First-principles data

[DFT-PBEsol] MgScAu2Si2 (space group P-6m2, #187): incompressibility = 113 GPa
[PET-MAD-S 1.6+D3(BJ) (machine-learned potential)] AlGaGe2S6 (space group P312, #149): incompressibility = 41 GPa